Calculated properties

1. CsGdZnTe3 in Cmcm, orthorhombic: r2SCAN meta-GGA shear modulus 11.6 GPa, Young's modulus 29 GPa
2. Ba3Rh(CN)3 in P63/m, hexagonal: r2SCAN meta-GGA shear modulus 22 GPa, Young's modulus 57 GPa
3. La3GeTe2 in Immm: r2SCAN+rVV10 shear modulus 34 GPa, Young's modulus 85 GPa
4. Sc2Sn2O7 in Pmmn, orthorhombic: r2SCAN+rVV10 shear modulus 83 GPa, Young's modulus 218 GPa